Calculated properties

crystal & case & theory & remark & ionization potential [eV] \\
\hline
Re$_{3}$Te$_{2}$Se$_{2}$Br & 2D sheet, biaxial in-plane strain ε = +0.5% & PBEsol & - & 5.95 \\
MnBi$_{2}$Te$_{4}$ & 2D sheet, biaxial in-plane strain ε = -0.8% & PBEsol & - & 4.59 \\
GeSb$_{2}$S$_{4}$ & 2D sheet, biaxial in-plane strain ε = -1% & LDA & doubtful & 6.14 \\
InGaTe$_{2}$ & 2D sheet & PBE0@PBE & doubtful & 6.11 \\
WTe$_{2}$ (tungsten telluride) & 2D sheet & r²SCAN & - & 4.87 \\
ZnSnO$_{2}$ & 2D sheet & LDA & doubtful & 5.04 \\
MgI$_{2}$ (magnesium diiodide) & 2D sheet & HSE06 & - & 7.29 \\
BiSbSTe$_{2}$ & 2D sheet & HSE03 & doubtful & 6.32 \\
InGaS$_{2}$ & 2D sheet & PBE & doubtful & 6.23 \\
W2S3Se & sheet & PBEsol & - & 5.56 \\
Zr$_{2}$SnPtSe$_{8}$ & 2D sheet, uniaxial strain of +1.6% parallel to the shortest primitive vector & HSE06@PBE & - & 5.87 \\
In$_{2}$SeS & 2D sheet, ε = +4.8% along the shortest lattice translation, zero transverse strain & PBE & doubtful & 6.02 \\
CoBrCl & sheet, +1.5% biaxial strain in its plane & PW91 & - & 6.23 \\
ZrSn2S3Se3 & sheet & HSEsol & doubtful & 6.77 \\
WMoS$_{2}$Se$_{2}$ & 2D sheet, biaxial in-plane strain ε = +2.25% & HSE06@PBE & - & 5.65 \\
BiSbTe$_{3}$ & 2D sheet & LDA & - & 5.29 \\